First-principles data

When gaseous SbClBr⁻ (triplet, anion of: bromochloroantimony) is calculated with ωB97X-D3(BJ) (remark: a ground state's spin is unsure), the ZPE correction is 0.028 eV.

When gaseous GeCl3(Me-amd)⁻ (doublet, anion of: trichloro(N,N'-dimethylacetamidinato)germane) is calculated with ωB97X-D3(BJ), the ZPE correction is 3.676 eV.

When gaseous AlH3(py) (name: trihydrido(pyridine)aluminium) is calculated with ωB97X-D3(BJ), the ZPE correction is 3.063 eV.

When gaseous CoH(CO)2 (name: dicarbonylhydridocobalt) is calculated with ωB97X-D3(BJ), the ZPE correction is 0.564 eV, the lowest vibrational frequency in the harmonic approximation is 67 1/cm and the harmonic wavenumber of the highest-frequency mode is 2210 1/cm.

When gaseous SiCl3(O2CH)⁻ (doublet, anion of: trichloro(formato)silane) is calculated with ωB97X-D3(BJ), the ZPE correction is 0.777 eV, the lowest vibrational frequency in the harmonic approximation is 71 1/cm and the harmonic wavenumber of the highest-frequency mode is 3058 1/cm.

We ran ωB97X-D3(BJ) on gaseous SnF4(NH3)⁺ (doublet, in loosely held pieces, cation of: amminetetrafluorotin) and found that its ZPE correction is 1.154 eV.

We ran ωB97X-D3(BJ) on gaseous SnMe(OMe) (name: methoxo(methyl)tin) and found that its ZPE correction is 2.083 eV.

When gaseous Pd(allyl)2⁻ (doublet, anion of: bis(allyl)palladium) is calculated with ωB97X-D3(BJ) (remark: the ion is at best metastable), the ZPE correction is 3.694 eV.

We ran ωB97X-D3(BJ) on gaseous Te(SMe)2⁻ (doublet, anion of: bis(methanethiolato)tellurium) and found that its ZPE correction is 2.094 eV.

We ran ωB97X-D3(BJ) on gaseous Cu(acac)(N2)⁺ (doublet, cation of: (acetylacetonato)(dinitrogen)copper) and found that its ZPE correction is 3.228 eV.

We ran ωB97X-D3(BJ) on gaseous ZnMe(OtBu)⁺ (doublet, cation of: (tert-butoxo)(methyl)zinc) and found that its ZPE correction is 4.357 eV.

When gaseous RuH(PF3) (name: hydrido(trifluorophosphine)ruthenium) is calculated with ωB97X-D3(BJ), the ZPE correction is 0.476 eV, the lowest vibrational frequency in the harmonic approximation is 182 1/cm and the harmonic wavenumber of the highest-frequency mode is 2144 1/cm.